Simulation summary

compound  case  theory  remark  Al 2p core-electron binding energy (CEBE) from the Fermi level, with one-line calibration to experiment [eV]
m-phase ZrO$_{2}$(010) film between TiN(001) contacts  added Al atom (bonded to 5 O at 1.82 to 2.10 Å and 1 N at 2.32 Å; 2.4 Å into the monoclinic ZrO2(010) from the electrode's outer plane) at Al on Zr's site (2.4 Å into the monoclinic ZrO2(010) from the electrode's outer plane) in a stack  r²SCAN ΔSCF  atoms' shifts narrowly missed their lab check; one small model of the interface; the stack has a lower, rebuilt form; includes a wider rearrangement of the stack; the stack's own moments are left out; the oxide's binding energies are probably too high  75.01
Ti$_{3}$AlC(001)/m-HfO$_{2}$(001)/Ti$_{3}$AlC(001) stack  Al atom (bonded to 1 O at 1.86 Å and 6 Ti at 2.73 to 3.18 Å; 2.8 Å from the defect's centre; in the electrode's outer plane) at Si on Ti's site (in the electrode's outer plane) in a stack  r²SCAN ΔSCF  atoms' shifts narrowly missed their lab check; one small model of the interface; atoms move off their sites; the stack's own moments are left out  73.05
Mo(110)/a-Al$_{2}$O$_{3}$/Mo(110)  Al atom (bonded to 5 O at 1.80 to 1.99 Å; 5.0 Å into the amorphous Al2O3 from the electrode's outer plane) in a stack  LAK ΔSCF on r²SCAN geometries  atoms' shifts narrowly missed their lab check; one small model of the interface; the stack has a lower, rebuilt form; the oxide's binding energies are probably too high  75.52
monoclinic HfO2(010) between TiN(001) electrodes  added Al atom (bonded to 5 O at 1.77 to 2.02 Å; 3.3 Å into the monoclinic HfO2(010) from the electrode's outer plane) at Al on Hf's site (3.3 Å into the monoclinic HfO2(010) from the electrode's outer plane) in a stack  PBEsol ΔSCF on r²SCAN geometries  atoms' shifts narrowly missed their lab check; one small model of the interface; the stack has a lower, rebuilt form; the oxide's binding energies are probably too high  75.10